Simulation summary

Crystal; Symmetry; Case; Functional; DOS within ~0.4 eV of E_F [states/eV per atom]
Ga₃RuZr₂; P6₃/mmc; neutral antisite ruthenium on the zirconium sublattice, 36-atom cell; r2SCAN+SOC; 0.533
Nb₆PdV; I4/mmm; -; optB88-vdW; 1.056